At the PET-OMAD-S (machine-learned potential) level, Zr2PdAuGa2 (P-3m1) (P-3m1 order with 38% unlike pairs) shows a total energy with respect to the P-3m1 configuration with 25% unlike-atom pairs of 1.258 meV atom⁻¹.